RPBE//rev-vdW-DF2 gives the dissociation of adsorbed HCl into adsorbed Cl and H on the Si-terminated (112) surface of tetragonal MoSi2 at an initial fluorine coverage of 9.7 atoms/nm² (supercell area of 1.24 nm²) (remark: not checked against measurements; the surface itself rearranges; the layer rearranges into a higher form than its reference, and a lower one may exist; may include a further rebuilding of the surface) a ΔrE for separately adsorbed species of -0.42 eV. r2SCAN+rVV10 gives trimethylsilyl chloride adsorbed on the bare (10-10) surface of GaN (coverage 1.01 per nm², reacted: split into SiC2H6Cl (on Ga and N) and CH3 (on Ga), 1 Si-C bond opened) (remark: not checked against measurements; other products may be lower) an energy of reactive adsorption from the gas phase, negative for exothermic adsorption of -2.75 eV. unimolecular rate theory on ωB97M(2)//PBE0-D3(BJ) gives gaseous RhF4 (10 Pa mixed with 100 Pa of N2) (remark: the same calculation in ωB97M-V missed its lab check on main-group rates) a log10 of the upper-bound overall first-order rate of one-step unimolecular decomposition in s⁻¹ at 100 °C of -21.6, a log10 of the upper-bound overall first-order rate of one-step unimolecular decomposition in s⁻¹ at 200 °C of -14.2, a log10 of the upper-bound overall first-order rate of one-step unimolecular decomposition in s⁻¹ at 300 °C of -9.4, a log10 of the upper-bound overall first-order rate of one-step unimolecular decomposition in s⁻¹ at 400 °C of -6.2 and a conservative (lower-bound) decomposition temperature, total one-step unimolecular rate of 0.01 s⁻¹ of 605 °C. r2SCAN with semicore states predicts that the 36 Ga atoms in amorphous indium gallium zinc oxide with an atomic ratio of In:Ga:Zn = 1:3:2 (pristine, quenched model 5) (remark: such values missed their lab check; a learned potential made the glass) has an absolute gallium-71 quadrupolar coupling C_Q averaged over all gallium atoms of 16.2 MHz, a mean absolute ⁷¹Ga quadrupolar coupling constant C_Q over the 28 sites coordinated by 4 O atoms of 16.9 MHz and a mean absolute ⁷¹Ga quadrupolar coupling constant C_Q over the 7 sites coordinated by 5 O atoms of 14.3 MHz. r²SCAN predicts that a Ru_Hf center in monoclinic hafnia in No. 14 (total magnetization (μB): 1 for q = -3, 0 for q = -4, metastable minimum for q = -3) (remark: one charge is never the lowest (negative U)) has a configuration-coordinate difference ΔQ between the q = -3 and q = -4 equilibrium geometries of 9.19 amu^½ Å and a largest shift in atomic position between the relaxed -3 and -4 charge states of 0.93 angstrom. HSE gives F on O's site next to interstitial H in alpha-quartz SiO2 in P3221 (in its lowest form at each charge) (remark: the pair may not be bound; energies and stresses disagree on it; not checked against measurements) a pressure coefficient of the (0/-2) charge transition level with respect to the valence band edge of -35 meV/GPa and a pressure coefficient of the (0/-2) transition level relative to the conduction band, as depth below the CBM of 140 meV/GPa. r2SCAN+rVV10 predicts that MgCp2 adsorbed on bare α-Al2O3(0001) (molecularly adsorbed at 0.73 per nm²) (remark: partly dissociated, with a bond stretched by over 18%) has a shortest bond length between an C atom of the adsorbate and an Al atom of the surface of 2.10 angstrom, a shortest bond length between an Mg atom of the adsorbate and an O atom of the surface of 1.97 angstrom, a maximum change in Mg–C bond length upon adsorption of 2.079 angstrom and a largest-magnitude change in C-C bond length on adsorption (signed) of -0.035 angstrom. ωB97M-V//r2SCAN+rVV10 gives the reaction Hf* + 4 F* + HBr(g) → HfF3Br(g) + HF(g) at the added Hf atom (originally bonded to 6 F) on HfF4(100) with a single extra HfF4 formula unit (1.52 nm² supercell) (remark: r2SCAN+rVV10 missed its lab check on which materials etch) an overall energy of reaction per atom etched of 2.34 eV.